Computed values

According to DD-PBE0 on HSE06 geometries, Pb on Zr's site in monoclinic ZrO2 (space group P21/c) (charge +1, spin 1/2, about C1 symmetry, nucleus: Zr with 7 O at 2.06 to 2.28 Å, 2.13 Å from the atom with the most spin) (remark: the isotropic part lacks core polarization) has a Zr-91 spin-dipolar hyperfine constant A<sub>dip</sub> (A∥ = A<sub>iso</sub> + 2A_dip) of 0.40 MHz.
According to DD-PBE0 on HSE06 geometries, the C–W complex (C<sub>O</sub>–W<sub>Hf</sub>) in ordered Hf<sub>0.5</sub>Zr<sub>0.5</sub>O<sub>2</sub> (space group #7) (polar orthorhombic phase, Hf and Zr in alternate (001) planes, charge +1, spin 1/2, on the O site with 2 Hf and 1 Zr at a mean 2.11 Å, about C1 symmetry, nucleus: Zr with 6 O at 2.03 to 2.26 Å and 1 C at 2.36 Å, 2.36 Å from the atom with the most spin) (remark: hardly checked against measurements for such a metal; this charge is never the stable one; the isotropic part lacks core polarization) has a Zr-91 spin-dipolar hyperfine constant A<sub>dip</sub> (A∥ = A<sub>iso</sub> + 2A_dip) of -0.54 MHz.